1. polar o-ZrO2 with 12.5% of the cations replaced by Cr and 3.12% of the O sites left vacant as compensation, zero stress, one Zr28Cr4O62 special quasirandom structure (SQS): HSE06 (remark: not checked against measurements) unit-cell dimension a 5.237 Å, b-axis lattice parameter 5.028 Å, lattice constant c 5.077 Å
2. reaction GeH(GeH3)(g) + e⁻ → GeH⁻(g) + GeH3(g): CCSD(T)//ωB97X-D3(BJ) (remark: not checked against measurements) thermochemical threshold at 0 K 1.17 eV
3. hydrolytic Si–N scission mediated by aqueous HF in a SiF3-NHSiH3 cluster representing silicon nitride, microsolvated by 3 extra waters, 1 mol/L etchant, associative route: PBE0-D3(BJ)/SMD//B3LYP-D4 (remark: this method missed its lab check; another path, with a much lower barrier, may be taken instead; rough, as its top isn't a saddle; ωB97M-V's Si-N barriers are far below those from measured etch rates) activation free energy at 25 °C (largest rise from the reactants or any earlier minimum) 30.1 kJ mol⁻¹, per-bond log10 TST rate (rate in s⁻¹) for 1 M etchant at T = 25 °C 7.5
4. Hf_Mo with an adjacent Te vacancy in freestanding single-layer 2H-MoTe2: HSE06 charge state with the lowest formation energy at midgap EF -1 e, upper limit of the stable charge-state range 1 e, lowest thermodynamically stable charge state -2 e
5. cubic zinc-blende GaN with 33.3% of the cations substituted by Er, zero stress, one Ga32Er16N48 special quasirandom structure (SQS): HSE06 on r2SCAN+rVV10 geometries (remark: not checked against measurements; 4f levels left out) valence band edge relative to the wurtzite VBM, with levels aligned at the anions -0.03 eV, CBO with respect to the wurtzite phase (anion-aligned, positive if higher than in wurtzite) -0.09 eV
6. R-type (AbA BcB) heterobilayer of MoSSe atop WSe2 (Se-Mo-S with Se at the interface), registry given bottom first, anions in caps, strained to a shared lattice constant a: r2SCAN+rVV10 (remark: not checked against measurements) vertical separation between the closest atomic planes of neighboring layers 3.296 Å, potential step (top vacuum minus bottom vacuum) -803.5 mV, interlayer shear frequency ωS in the rigid-layer model 15.7 cm⁻¹, rigid-layer breathing mode frequency 27.9 cm⁻¹, areal density of electrons transferred from the bottom to the top layer 2.15 ×10¹² cm⁻²
7. O vacancy with 2 added H atoms near the amorphous Al2O3/amorphous InGa3Zn2O8 interface, 1.2 Å deep in a-Al2O3, measured from interface 1: r2SCAN (remark: one site in one model; a nearby site is lower; a lower state of another sort isn't counted; includes a wider rearrangement of the stack; a lower structure may be missing; not checked against measurements) energy required to remove 2 H as free atoms, with the charge staying at +2 5.39 eV, total binding energy with respect to 2 isolated H atoms (positive = stable), Fermi level at the a-InGa3Zn2O8 conduction band edge 5.39 eV
8. CaF2 in Fm-3m, As on F's site: HSE06 (remark: the host's gap may be too narrow) double acceptor level (-2/-1) above Ev 7.05 eV, double acceptor level (-2/-1) below Ec 2.39 eV
9. peroxide defect formed by hole self-trapping (charge state +2) in amorphous In-Ga-Zn-O (In:Ga:Zn = 1:3:6), on atoms within a few Å of an O site at the top of the valence band, originally bonded to Zn at 1.96 Å, Zn at 1.96 Å, Zn at 2.02 Å, Zn at 2.04 Å, Fermi level at the conduction band minimum, against the perfect film: r2SCAN (remark: a learned potential made the glass; not checked against measurements, and a related check on crystals missed; one site in one model; the holes would rather be in the valence band) charged-state formation energy (q = +2) 2.91 eV
10. clean Mo(110), reaction BuSH → C4H9S* + H* (BuSH = butanethiol), A = 1.12 nm² per cell: r2SCAN+rVV10 S–H separation at the saddle point for the bond that breaks 1.41 Å, lower bound on the imaginary frequency of the transition state 69 cm⁻¹
11. aqueous cleavage of the Si-O bond of Si(OH)2(O⁻)-OSiH3 (a cluster model of SiO2 in an alkali) by acid hydrolysis with H3O⁺, microsolvated by 3 extra waters, 1 mol/L etchant, associative route: ωB97M-V/SMD//B3LYP-D4 (remark: this method missed its lab check) electronic energy ΔE of the product complex referenced to the free reactants -117.4 kJ mol⁻¹
12. amorphous In-Ga-Zn-O (In:Ga:Zn = 4:2:3), 32 In atoms, non-defective cell, melt-quench realization 3: r2SCAN (remark: not checked against measurements; a learned potential made the glass) σ of the initial-state In 1s CLS over atoms 0.28 eV, most negative deviation of the initial-state indium 1s binding energy from its mean -0.50 eV, largest upward shift of the In 1s core-level binding energy from its site-averaged value (initial-state model) 0.70 eV
13. clean TiN(100) surface, surface Ti atom (bonded to 5 N, and to N of the adsorbate; 0.1 Å below the adsorbate-free surface's top heavy atom; one of 2 alike) beside intact adsorbed N2H4, surface coverage 0.86 nm⁻²: r2SCAN ΔSCF on r2SCAN+rVV10 geometries (remark: its lab check passed, but had no case like this; its calibration, in a metal, may not carry over; the hole is probably overscreened in this small cell) Ti 2p3/2 BE (vs. EF, one-point calibration to experiment) 454.86 eV
14. reaction Ru(C6H6)(chd)* → Ru(C6H6)* + chd* on Al-terminated RuAl(100), chd: 1,3-cyclohexadiene: optB88-vdW//rev-vdW-DF2 (remark: the same calculation in rev-vdW-DF2 missed its lab check; a lower path, on which other bonds change too, may exist; a much lower path may exist; no saddle, and the path may rise further) barrier along the proposed path, relative to the adsorbed reactant 3.10 eV, barrier along the proposed path, relative to the gas-phase reactant 2.35 eV
15. dissociation step *CCHCHCHC → *CHCHC + *CHC on the (10-11) facet of Ru: RPBE//rev-vdW-DF2 (remark: not checked against measurements) ΔrE for separately adsorbed species 0.16 eV
16. clean Cu(111), ordered monolayer of the thiol C18H38S (R-SH → RS* + ½ H2, R = octadecyl), molecules packed at 4.55 per nm², 1 to a cell: optB88-vdW on rev-vdW-DF2 geometries (remark: not checked against measurements; without the metal adatoms that real thiolates bind) energy change per molecule on reaction of the gas with the uncoated surface (negative if energy is released) -3.17 eV
17. dissociation of adsorbed CH4 into adsorbed CH3 and H on Rh(211): harmonic transition-state theory on rev-vdW-DF2 (remark: this method missed its lab check on barriers) log10 of the forward rate constant in s⁻¹ at 200 °C 8.4, log10 of the forward rate constant in s⁻¹ at 300 °C 9.1, log10 of the forward rate constant in s⁻¹ at 400 °C 9.5, base-10 logarithm of the per-site reverse rate constant in s⁻¹ at 300 °C and unit coverages 7.0, log10 of the probability of reaction per surface impingement from the gas at 300 °C -2.5
18. gaseous InH3(NCMe), name: (acetonitrile)trihydridoindium: ωB97X-D3(BJ) Hirshfeld charge on In 0.31 e, Hirshfeld partial charge of each terminal H ligand at the In center -0.17 e, Hirshfeld charge on the acetonitrile ligand 0.20 e
19. pair of neutral Ag and Ir atoms in vacuum, lowest electronic state found, relative to the separated-atom limit: scalar-relativistic ωB97M-V (remark: not checked against measurements; lacks spin-orbit coupling, which matters here) interaction energy ΔE_int at 1.1 Å 168.4 eV, interaction energy ΔE_int at 1.2 Å 108.3 eV, interaction energy ΔE_int at 1.3 Å 69.82 eV, interaction energy ΔE_int at 1.4 Å 44.93 eV, interaction energy ΔE_int at 1.5 Å 28.83 eV, interaction energy ΔE_int at 1.6 Å 18.35 eV
20. Sc-substituted wurtzite GaN (4.17% cation-site substitution), fully relaxed, single Ga46Sc2N48 SQS, single domain: r2SCAN (remark: the same calculation in r2SCAN+rVV10 missed its lab check) piezoelectric charge constant d33 2.9 pm/V, piezoelectric charge constant d31 -1.5 pm/V, piezoelectric charge constant d15 -3.0 pm/V, effective thin-film piezoelectric constant d33,f, clamped in plane, along c 2.15 pm/V
21. amorphous In-Ga-Zn-O (In:Ga:Zn = 1:3:2), O atom (bonded to 1 In, 1 Ga and 1 Zn; 3.26 Å from the defect) at interstitial H (charge +1; as a hydroxyl; nearest metals Ga at 2.4 Å, Zn at 2.5 Å, Ga at 2.9 Å, In at 3.0 Å and In at 3.0 Å): HSE06 on r2SCAN geometries (remark: such values missed their lab check; a learned potential made the glass) C_Q(¹⁷O) 4.67 MHz
22. gas-phase reaction Al(CH3)3 → Al(CH2)(CH3) + CH4: CCSD(T)//PBE0-D3(BJ) (remark: the same calculation in ωB97M-V missed its lab check on main-group barriers) Eyring activation enthalpy at 298 K (single step) 320.1 kJ mol⁻¹
23. co-substituted antipolar Pbca-ZrO2 with Ga at a cation fraction of 6.25% and F at an anion fraction of 3.12%, zero stress, one Zr30Ga2O62F2 special quasirandom structure (SQS): r2SCAN+rVV10 effective coordination number of Ga 5.5, mean interatomic distance from Ga to its bonded neighbors 2.020 Å, effective coordination number of Zr 6.8, mean interatomic distance from Zr to its bonded neighbors 2.147 Å, effective coordination number of O 3.4, mean interatomic distance from O to its bonded neighbors 2.136 Å
24. gaseous Mo(CO), name: carbonylmolybdenum: ωB97M-V//ωB97X-D3(BJ) (remark: not checked against measurements; spin-contaminated; not a one-electron transition, so may not be a spectrum's first strong band) electron affinity at the fixed neutral geometry 0.87 eV